First-principles data

Formula, Symmetry, System, Method, Work function [eV]
Ca3Ga2Ge2, Immm, "(010) surface, 8.9 Å film", r²SCAN, 3.55
SnTiNb2S8, C2, "2D sheet, 1 layer", r2SCAN+D3(BJ), 5.56